We ran r2SCAN+D3(BJ) on BeCd3O4 (space group I-42m) (remark: doubtful) and found that its static dielectric constant ε_0 is 10.7.

We ran DFT (PBEsol) on BBe2F2KO3 (space group R32) and found that its static dielectric constant ε_0 is 5.9.

We ran r2SCAN meta-GGA on Cu4S4Zr (space group I-42m) (biaxial ε_∥ = +0.8%, (110) plane) and found that its static dielectric constant ε_0 is 9.7.

When Ge2Mg3O8Zn (space group Cm) is calculated with r2SCAN meta-GGA, the static dielectric constant ε_0 is 17.8.